crystal & space group & system & theory & remark & result \\
\hline
La2PtGa & P4/mmm & - & r2SCAN meta-GGA & doubtful & DOS within ~0.2 eV of E$_{F}$ 0.579 states/eV per atom \\
orthorhombic Sc$_{2}$ZrGa & No. 47 & - & DFT-LDA & - & DOS within ~0.2 eV of E$_{F}$ 1.232 states/eV per atom; ⟨v$_{F}$⟩ 2.417 10⁵ m/s \\
orthorhombic Ti$_{2}$Rh$_{2}$Co$_{3}$Ni & No. 69 & -1.2% uniaxial strain along [001] & r2SCAN meta-GGA & - & lattice parameter a 7.252 Å; length of lattice vector b 7.338 Å; length of lattice vector c 7.275 Å; mass density 9.215 g cm⁻³; mean NN distance 2.568 Å; distance from cobalt to the closest atom in its first coordination shell 2.568 Å \\
tetragonal Ir$_{5}$Ru$_{3}$ & No. 123 & - & GGA-PBEsol & - & frequency of the lowest Γ-point optical mode (negative values denote imaginary frequencies) 79.07 cm^-1 \\
ZrNi4Sn & F-43m & - & DFT-LDA & - & DOS within ~0.2 eV of E$_{F}$ 0.933 states/eV per atom \\
tetragonal Zr$_{4}$Te$_{3}$Se & No. 107 & - & vdW-DF3-opt1 & - & volume 24 Å³ per atom \\
cubic BaSrCrTaO$_{6}$ & No. 216 & at 2 GPa & mBJ & not the ground state & magnetic moment per atom 0.3 μB per atom \\
rhombohedral Au$_{2}$In$_{2}$CuSb & No. 160 & - & PET-OMat-S (machine-learned potential) & - & volume 23 Å³ per atom \\